[DFT-r2SCAN] MgCdSSe (space group Pmn21), (100) surface, 4.2 Å film: ionisation energy = 6.50 eV
[MGGAC] CaCuSn (space group Pnma), Pb(Sn), 1 in 8: density of electronic states g(E) within roughly 0.4 eV on either side of the Fermi level = 0.394 states/eV per atom
[DFT-HSE06] TaNiSi (space group R-3m) (remark: doubtful: it includes the strain energy of another functional's geometry): E_form = -0.19 eV/atom
[DFT-r2SCAN] RuIrO4 (space group I41md), (100) surface, 9.5 Å film: calculated band gap = 0.00 eV
[DFT-HSE06] KGaCr2O8 (space group C2/m), neutral V(Cr), 36-atom cell, from the pure elements (remark: doubtful: it includes the strain energy of another functional's geometry): defect formation energy = 9.37 eV
[DFT-r2SCAN] Ba2InPbP (010) surface (space group P2_1/m), 7.1 Å film: average nearest-neighbour interatomic distance = 2.846 Å, film thickness (nucleus to nucleus) = 5.572 Å, shortest interatomic distance = 2.489 Å
[MACE-MPA-0+D3(BJ) (machine-learned potential)] TiMnRhSn (space group F-43m), neutral Ti vacancy, 32-atom cell, from the pure elements: defect formation energy = 2.66 eV
[DFT-PBEsol] GdCuCd (space group P31m), Zn substituting for Cu (6-fold site), 1 in 9 (remark: doubtful): total spin magnetic moment of the cell = 65.09 μ_B